DFT results

1. monoclinic HfO2(-111) fluorinated to 18.3 F atoms/nm², surface Hf atom (bonded to 3 O and 4 F, and to F of the adsorbate; 2.2 Å below the adsorbate-free surface's top heavy atom) beside intact adsorbed CHF3, coverage 0.76 per nm²: PBEsol ΔSCF on r²SCAN+rVV10 geometries (remark: its lab check passed, but had no case like this; the surface is metastable, as it has a lower form; less sure for a transition metal in a compound) binding energy offset of the hafnium 4f7/2 photoemission peak from the substrate's own peak 1.06 eV
2. bare β-Si3N4(10-10), Hf atom (bonded to 4 Cl, and to 2 N of the surface) of intact adsorbed HfCl4, coverage 0.76 per nm²: HSE06 ΔSCF on r²SCAN+rVV10 geometries (remark: not checked against measurements; partly dissociated, with a bond stretched by over 18%; at best metastable, as a reacted form is lower; less sure, as electrons probably drifted into a level that the hole pulls down; less sure for a transition metal in a compound) Hf 4f7/2 chemical shift referenced to the hafnium atom bonded to 4 Cl in the free HfCl4 molecule -0.10 eV
3. hydroxylated (-111) face of monoclinic-phase ZrO2 bearing 4.5 bridging OH groups per square nanometer, Hf atom (in C6H16HfN2; bonded to 2 N, and to 4 O of the surface) of the adsorbed product of the step O-H* + O-Hf(NEtMe)3* → (O)2Hf(NEtMe)2* + HNEtMe (earlier: Hf(NEtMe)4 binds at O-H and loses NEtMe as HNEtMe), coverage 0.75 per nm²: PBEsol ΔSCF on r²SCAN+rVV10 geometries (remark: not checked against measurements; the product may have lower forms; less sure for a transition metal in a compound) Hf 4f7/2 BE shift (ref. Hf bound to 4 N in gaseous TEMAH) -0.21 eV
4. hydroxylated cubic bixbyite Y2O3(111) (3.1 bridging OH/nm²), Hf atom (in Cl3Hf; bonded to 3 Cl, and to 3 O of the surface) of reacted HfCl4 (split into Cl3Hf (on O and Y) and Cl (on Y)), coverage 0.52 per nm²: PBEsol ΔSCF on r²SCAN+rVV10 geometries (remark: not checked against measurements; other products may be lower; less sure for a transition metal in a compound) Hf 4f7/2 chemical shift referenced to the hafnium atom bonded to 4 Cl in the free HfCl4 molecule -4.02 eV